{"compound": "V2MgO6", "space_group": "Amm2", "system": "neutral Vac_O (2-fold site), 36-atom cell, from the pure elements", "method": "PBEsol", "energy of formation [eV]": 4.78}
{"compound": "AlInO3", "space_group": "C2/m", "system": "neutral V_Al, 30-atom cell, from the pure elements", "method": "PBE", "energy of formation [eV]": 12.02}
{"compound": "Ga2In2As3Sb", "space_group": "Pm", "system": "neutral Ga_As (site 3 of 3), 32-atom cell, from the pure elements", "method": "PBE", "energy of formation [eV]": 1.52}
{"compound": "Sc5YN6", "space_group": "C2/m", "system": "neutral Li_i, 24-atom cell, from the pure elements", "method": "PBE", "energy of formation [eV]": 2.59}
{"compound": "In4Te3", "space_group": "R-3m", "system": "neutral V_In (next to 6 Te), 28-atom cell, In-rich", "method": "r²SCAN", "remark": "doubtful", "energy of formation [eV]": 0.22}
{"compound": "MgCuAl2", "space_group": "Cmcm", "system": "neutral Al vacancy, 32-atom cell, from the pure elements", "method": "r²SCAN", "energy of formation [eV]": 1.74}
{"compound": "ZnKP", "space_group": "P63/mmc", "system": "neutral V_K, under -1% of biaxial strain in the (0001) plane, 24-atom cell, from the pure elements", "method": "PET-OMat-S (machine-learned potential)", "energy of formation [eV]": 1.48}
{"compound": "Al4ZnCdO8", "space_group": "F-43m", "system": "neutral V_O (next to 3 Al and 1 Zn), 28-atom cell, from the pure elements", "method": "r²SCAN", "energy of formation [eV]": 6.37}
{"compound": "Th3P4-type Hf3N4", "system": "neutral V_N, 28-atom cell, N-rich", "method": "r²SCAN", "energy of formation [eV]": 3.94}
{"compound": "Al4PAsSb2", "space_group": "R3m", "system": "neutral V_Al (next to 1 As and 3 Sb), 32-atom cell, from the pure elements", "method": "PBE", "energy of formation [eV]": 2.09}
{"compound": "Pb2SSe", "space_group": "R-3m", "system": "neutral Pb_i, 28-atom cell, from the pure elements", "method": "PBE", "energy of formation [eV]": 2.56}
{"compound": "Si3Ge3N8", "space_group": "R3", "system": "neutral V_N (next to 2 Ge and 1 Si), 28-atom cell, from the pure elements", "method": "LAK", "remark": "doubtful: it includes the strain energy of another functional's geometry", "energy of formation [eV]": 3.75}
{"compound": "GeSi3O8", "space_group": "Cmmm", "system": "neutral O vacancy (site 3 of 3), 24-atom cell, from the pure elements", "method": "r²SCAN", "energy of formation [eV]": 5.21}
{"compound": "SnGeSSe", "space_group": "R3m", "system": "neutral Se_Sn, 28-atom cell, from the pure elements", "method": "PET-MAD-S 1.6 (machine-learned potential)", "remark": "doubtful: it relaxed to a cell whose proportions differ from the given one's by over 8%", "energy of formation [eV]": 0.93}
{"compound": "MgZnO2", "space_group": "Ima2", "system": "neutral O vacancy (next to 1 Mg and 3 Zn), 32-atom cell, from the pure elements", "method": "r²SCAN+D3(BJ)", "remark": "doubtful: it includes the strain energy of another functional's geometry", "energy of formation [eV]": 4.84}
{"compound": "TlCu2Te2", "space_group": "I4/mmm", "system": "neutral Cu_Tl, 25-atom cell, from the pure elements", "method": "PBEsol", "energy of formation [eV]": 1.53}
{"compound": "trigonal NbLiO3", "system": "neutral O_i, 40-atom cell, from the pure elements", "method": "r²SCAN", "energy of formation [eV]": 1.78}
{"compound": "AlGaP2", "space_group": "P3m1", "system": "neutral V_Ga, 36-atom cell, from the pure elements", "method": "MACE-MPA-0 (machine-learned potential)", "energy of formation [eV]": 3.02}
{"compound": "Ga3In3PAs5", "space_group": "Pmm2", "system": "neutral V_As (site 2 of 3), 24-atom cell, from the pure elements", "method": "WC", "remark": "doubtful: it includes the strain energy of another functional's geometry", "energy of formation [eV]": 2.52}
{"compound": "HfTiSi4", "space_group": "Amm2", "system": "neutral Ti vacancy, 30-atom cell, from the pure elements", "method": "r²SCAN", "remark": "doubtful: it includes the strain energy of another functional's geometry", "energy of formation [eV]": 2.79}
{"compound": "millerite (NiS)", "space_group": "R3m", "system": "neutral S vacancy, 30-atom cell, Ni-rich", "method": "PBE", "remark": "doubtful: it includes the strain energy of another functional's geometry", "energy of formation [eV]": 0.59}
{"compound": "TaNb3O8", "space_group": "Cmmm", "system": "neutral O vacancy (site 2 of 3), 24-atom cell, from the pure elements", "method": "PBE", "remark": "doubtful: it includes the strain energy of another functional's geometry", "energy of formation [eV]": 5.50}
{"compound": "Sn5GeSi4", "space_group": "Cm", "system": "neutral Ge_i, 30-atom cell, from the pure elements", "method": "r²SCAN", "remark": "doubtful: it includes the strain energy of another functional's geometry", "energy of formation [eV]": 3.16}
{"compound": "ZrC", "space_group": "R3m", "system": "neutral V_Zr (site 2 of 2), 28-atom cell, C-rich", "method": "LDA", "remark": "doubtful: it includes the strain energy of another functional's geometry", "energy of formation [eV]": 5.57}